Calculated properties

AgInBi in Imm2, #44 / r²SCAN / maximum first-shell bond length around bismuth: 3.582 angstrom
Cs3Bi2 in C2/c, #15, +0.5% uniaxial strain along [100] / GGA-PBEsol / maximum first-shell bond length around bismuth: 2.940 angstrom / ⟨ε⊥⟩: -0.155 %
In3GaBi4 in Pmm2, +2.4% biaxial strain in the (100) plane / GGA-PBEsol / maximum first-shell bond length around bismuth: 4.033 angstrom / out-of-plane strain normal to (100): -3.095 %
InAlAsBi in Pmm2, #25 / GGA-PBEsol / maximum first-shell bond length around bismuth: 2.845 angstrom
Bi3V3N8 in Pm, #6, +2.4% uniaxial strain along [100] / GGA-PBE / maximum first-shell bond length around bismuth: 2.357 angstrom / ⟨ε⊥⟩: -0.434 %
BiSbS2I2 in Pmn21, +1% uniaxial strain along [100] / PBE+D3(BJ) / maximum first-shell bond length around bismuth: 2.775 angstrom / ⟨ε⊥⟩: -0.380 %
Ga5P2Bi3 in Imm2, -4.5% biaxial strain in the (100) plane / GGA-PBE / maximum first-shell bond length around bismuth: 2.716 angstrom / out-of-plane strain normal to (100): 3.449 %
BiSb in P21/m, -1% uniaxial strain along [001] / GGA-PBE / maximum first-shell bond length around bismuth: 3.487 angstrom / ⟨ε⊥⟩: 0.181 %
CuBiSe2 in Pmmn, #59, +1.6% biaxial strain in the (010) plane / PBE+D3(BJ) / maximum first-shell bond length around bismuth: 3.077 angstrom
Bi-IV in Cmce, -0.5% biaxial strain in the (100) plane / GGA-PBEsol / maximum first-shell bond length around bismuth: 3.721 angstrom / out-of-plane strain normal to (100): 0.567 %
CuNi3Sn2Bi in Cm, #8, -1% uniaxial strain along [001] / GGA-PBEsol / maximum first-shell bond length around bismuth: 2.837 angstrom / ⟨ε⊥⟩: 0.402 %
BiPF10 in P-1, #2, +3% biaxial strain in the (010) plane / PBE+D3(BJ) / maximum first-shell bond length around bismuth: 2.229 angstrom / out-of-plane strain normal to (010): -1.807 %